With r²SCAN on HSE06 geometries, we obtain for the In-Sc pair (InHf–ScHf) in baddeleyite-type HfO₂ (charge -1, spin 1/2, about C1 symmetry, nucleus: Hf with 7 O at 2.02 to 2.28 Å, 4.63 Å from the atom with the most spin) (remark: a lower, rearranged state exists; the isotropic part lacks core polarization) a ¹⁷⁷Hf Fermi contact hyperfine interaction of 9.19 MHz and a dipolar ¹⁷⁷Hf hyperfine coupling constant T (A∥ = a_iso + 2T) of 0.97 MHz.

Calculations on the reaction Al(iPr-amd)Cl* → AlCl* + iPr-amd* on Al/Cu-terminated θ-CuAl2(101) (iPr-amd: N,N'-diisopropylacetamidinate) with r²SCAN+rVV10//rev-vdW-DF2 (remark: this method puts whole depositions too far uphill) yield a reaction energy relative to isolated adsorbed species, without coadsorbate interactions of 0.52 eV.

Calculations on HfO₂ + 6.25 at.% Y (cation basis), orthorhombic Pbca, antipolar, with 1.56% of O sites empty to balance the dopant charge (lattice-matched to the polar phase's (001) plane under +2% biaxial strain, own minimum-energy orientation, cation disorder from a single Hf₃₀Y₂O₆₃ SQS) with LDA (remark: not checked against measurements) yield an energy above the polar Pca2_1 film of -21.2 meV per formula unit.

With r²SCAN+rVV10, we obtain for the band of the antisymmetric Ga-C stretch of CH3 bonded to Ga (one mode per cell) at the reacting site after the step GaMe3 → GaMe2* + Me* on bare Ru(0001) (1.0 nm² cell) (remark: not checked against measurements; the product may have lower forms) an IIR per cell (E ⊥ surface) of 0.4 km/mol.

With HISS, we obtain for the Ti-vacancy pair (TiGa–VO) in beta-Ga₂O₃ (Ga site: 6-fold O coordination, mean distance 2.00 Å, O site: 4-fold Ga coordination, mean distance 2.01 Å, net moment 1 μB (q = +2) and 0 μB (q = +1), metastable geometry for q = +1) (remark: one charge is never the lowest (negative U); it has rearranged away from the named sites; the pair isn't bound at some charges; such values missed their lab check) a vertical photoionisation energy for electron release from charge state +1 of 3.52 eV.

With r²SCAN, we obtain for an ordered alloy with Zn substituting for 1 of 16 Cu atoms in Cu [Fm-3m, no. 225] (Cu₁₅Zn cell with Im-3m symmetry, no net charge) (remark: good to about 1 Å³) a ΔV per Zn atom vs. the undoped host of 1.9 Å3.

With ωB97M-V//ωB97X-D3(BJ), we obtain for the gas-phase dissociative ionization e⁻ + Mn(OH)(acac) → Mn(acac) + OH⁺ + 2 e⁻ (acac: acetylacetonato) (remark: not checked against measurements) a reaction threshold energy from thermochemistry at 0 K of 17.41 eV.

Calculations on an O atom (bonded to 1 In and 2 Ga; 2.91 Å from the defect) at interstitial H (charge +1; as a hydroxyl; nearest metals Ga at 2.5 Å, In at 2.6 Å, Ga at 2.7 Å, Ga at 2.8 Å and In at 3.2 Å) in In-Ga-O in the amorphous phase (In:Ga at. ratio 1:2) with HSE06 on r²SCAN geometries (remark: such values missed their lab check; a learned potential made the glass) yield a ¹⁷O quadrupole coupling constant (C_Q) of 6.33 MHz.

Calculations on Nb-doped In₂O₃ (Ia-3, 4.8×10²⁰ cm⁻³, 1.56% of In sites substituted) (neutral dopant in a periodic supercell, site coordinated by 6 O, undoped r2SCAN lattice parameters, site symmetry 2, without SOC) with r²SCAN (remark: the same calculation in HSE06 missed its lab check) yield a calculated bandgap shift of the undoped host with the same number of added electrons and a uniform compensating background of -0.020 eV, an optical band gap widening (undoped host, same electron concentration, jellium background) of 1.206 eV, an optical mass of the pristine host at the same free-electron density with compensating jellium of 0.388 m_0 and a Drude plasma frequency of the pristine host with the same electron concentration and a uniform compensating background of 1.84 eV.

Calculations on the etch step (*Ge)2(*GeF)GeF + Br2(g) → (*Ge)2GeBrF + *GeBrF (Br2 breaking the Ge-Ge dimer bond) on Ge(100)-2×1 with the dangling bond of every dimer atom saturated by one F (1.28 nm² supercell) with r²SCAN+rVV10 yield a shorter formed Ge–Br bond length, final state of 2.27 angstrom and a length of the new Ge-Br bond in the product, longer of two of 2.28 angstrom.

With HSE06 ΔSCF on r²SCAN+rVV10 geometries, we obtain for a surface O atom (bonded to 2 Al, and to Si of the adsorbate; 0.2 Å above the adsorbate-free surface's top heavy atom; one of 2 alike) beside the adsorbed product of the step SiCl3* → SiCl2* + Cl* (earlier: Si2Cl6 dissociates at its bond to SiCl3; SiCl3 = trichlorosilyl) on bare α-Al2O3(0001) (coverage 0.73 per nm²) (remark: its lab check passed, but had no case like this; the product may have lower forms) an O 1s binding energy (referenced to the vacuum level of the adsorbate-free surface, calibrated to one measured line) of 537.17 eV and an O 1s core-level shift with respect to the substrate line of 1.94 eV.

With PBEsol on r²SCAN geometries, we obtain for interstitial Mo in amorphous Al₃O₃N (+3 charge state, Fermi level at the middle of the gap, averaged over supercells using the most stable site in each) (remark: not checked against measurements; a learned potential made the glass; the glass settled further in some cells) a solution energy relative to bulk Mo of 4.39 eV and a solution energy relative to a free molybdenum atom of -2.73 eV.